Computed values

Crystal	Symmetry	Theory	Remark	Result
RbSr$_{6}$N$_{12}$	I4/mmm, tetragonal	r²SCAN+rVV10	-	enthalpy of formation -0.65 eV/atom
Ru$_{4}$SnGe$_{2}$Si(110) surface	P1, triclinic	r²SCAN	-	specific surface energy 1.75 J m⁻²
Nd$_{4}$O$_{5}$Te	P-3m1, trigonal	HSE	4f levels left out	theoretical band gap 1.62 eV
ZnIn$_{4}$As$_{4}$Te	Cc, monoclinic	r²SCAN	-	bulk modulus K 54 GPa
PbIn$_{2}$O$_{5}$(110) surface	Cmcm, orthorhombic	r²SCAN	-	specific surface energy 0.74 J m⁻²
Ba$_{2}$ZnWO$_{6}$	Fm-3m, cubic	HSE	-	theoretical band gap 4.59 eV
SrPbW2O8	I-4	r²SCAN+rVV10	-	shear modulus μ 32 GPa; elastic modulus 85 GPa
Tl$_{2}$CdGeS$_{4}$	I-42m, tetragonal	r²SCAN	-	bulk modulus K 32 GPa
ReB$_{3}$	P-6m2, hexagonal	GGA-PBEsol	-	magnetization M 0.00 μ_B/atom
In$_{6}$AsP$_{5}$	P3m1, trigonal	r²SCAN+rVV10	-	magnetization M 0.00 μ_B/atom
La2AlP3	Pnma	HSE	-	enthalpy of formation -1.40 eV/atom
YHf$_{2}$Re$_{6}$(001) surface	I4$_{1}$/amd, tetragonal	r²SCAN	-	specific surface energy 2.68 J m⁻²
LiPaO$_{3}$	Cmcm, orthorhombic	r²SCAN+rVV10	-	theoretical band gap 2.97 eV
KMg$_{4}$SbTe$_{3}$(01-12) surface	P-3m1, trigonal	r²SCAN+rVV10	-	ionization potential (semilocal DFT) 4.54 eV; E$_{vac}$ − E$_{CBM}$ (semilocal DFT) 2.94 eV
CuPdVO$_{6}$	P-42$_{1}$m, tetragonal	r²SCAN	-	highest magnetic moment on any atom 0.87 μ_B; magnetization 0.00 T; magnitude of the spin polarization at the Fermi level 0.00 %; energy by which FM order is favored over the best competing order -86 meV per magnetic atom
BeAl2Si2O8	I41/acd	HSE	-	theoretical lowest direct bandgap 7.79 eV